intermetallic Nb2CoAl3 (space group R-3m) | MACE-MPA-0 (machine-learned potential) | energy of formation -0.5 eV per atom
VWAs2 (space group Pmc21) | MACE-MPA-0 (machine-learned potential) | energy of formation -0.3 eV per atom
intermetallic WFeIr6 (space group P4/mmm) | MACE-MPA-0 (machine-learned potential) | energy of formation -0.2 eV per atom
Cu2B2SSe3 (space group C2), C2 order with 42% unlike pairs | DFT-PBEsol (remark: doubtful: it relaxed to a cell whose proportions differ from the given one's by over 8%) | energy of formation -0.2 eV per atom
scandium manganese silicide ScMnSi (space group Pnma) | hybrid DFT (HSE06) (remark: doubtful: it includes the strain energy of another functional's geometry) | energy of formation -0.5 eV per atom
CdAsP (space group C2) | DFT (r2SCAN) | energy of formation -0.2 eV per atom
PtZrMoSe6 (space group P3m1) | r2SCAN+rVV10 | energy of formation -0.8 eV per atom
bismuth indium yttrium telluride BiIn2YTe6 (space group Cm) | rev-vdW-DF2 | energy of formation -0.5 eV per atom
Cd4Rb3CsO2S4 (space group P1) | DFT (r2SCAN) | energy of formation -1.2 eV per atom
hafnium niobium iron germanide Hf2NbFe4Ge4 (space group Immm) | DFT-PBEsol | energy of formation -0.4 eV per atom
HgCd4SSe4 (space group R3m) | DFT-PBEsol | energy of formation -0.5 eV per atom
ZnSnGePAs (space group P1) | r2SCAN+rVV10 | energy of formation -0.1 eV per atom
intermetallic Mo15Co (space group Pm-3m) | SevenNet-0 (machine-learned potential) | energy of formation 0.0 eV per atom
KHf2PbO6 (space group C2/c) | MACE-MPA-0 (machine-learned potential) | energy of formation -2.7 eV per atom
Cd2Sn3S3Se2 (space group R-3m) | DFT-PBEsol | energy of formation -0.5 eV per atom
Sn3Mg4GeP8 (space group P1) | PET-MAD-S 1.6 (machine-learned potential) | energy of formation -0.4 eV per atom
Mg2CdZnS4 (space group P3m1), P3m1 order with 10% unlike pairs | DFT-PBEsol | energy of formation -1.0 eV per atom
rubidium potassium cobalt fluoride RbK2Co3F9 (space group P1) | PBE+U | energy of formation -2.7 eV per atom
Ga5N3P2 (space group R3m) | SevenNet-l3i5 (machine-learned potential) | energy of formation -0.2 eV per atom
InAsS2 (space group C2/m) | hybrid DFT (HSE06) (remark: doubtful: it includes the strain energy of another functional's geometry) | energy of formation -0.4 eV per atom
Cs3RhF6 (space group Fm-3m) | PET-MAD-S 1.6 (machine-learned potential) | energy of formation -2.6 eV per atom
Mg2Ga2O2Se3 (space group P-3m1) | PBEsol+D3(BJ) | energy of formation -1.3 eV per atom
magnesium cadmium zinc selenide MgCd3Zn2Se6 (space group P3m1) | WC | energy of formation -0.7 eV per atom
Li4CoSn2S7 (space group C2) | hybrid DFT (HSE06) | energy of formation -1.0 eV per atom
NbSn2Se2Te4 (space group P3m1) | rev-vdW-DF2 | energy of formation -0.3 eV per atom
hafnium zirconium lead arsenide HfZr3Pb2As2 (space group P-3m1), P-3m1 atomic arrangement with 0% mixed pairs | mBEEF (remark: doubtful: it includes the strain energy of another functional's geometry) | energy of formation -0.7 eV per atom
intermetallic MnFePtPd (space group Imm2) | DFT (r2SCAN) | energy of formation -0.3 eV per atom
HZn2PS5 (space group P-1) | SevenNet-0 (machine-learned potential) | energy of formation -0.4 eV per atom
lithium titanium rhodium germanide LiTiRhGe (space group F-43m) | DFT (LDA) | energy of formation -0.8 eV per atom
c-trizirconium tetranitride | DFT-PBEsol | energy of formation -1.7 eV per atom
Au2AgPSe4 (space group I-42m) | DFT-PBEsol | energy of formation 0.0 eV per atom
chromium zirconium niobium nitride CrZr2NbN4 (space group I-4m2), ferromagnetically ordered | DFT-PBEsol | energy of formation -1.4 eV per atom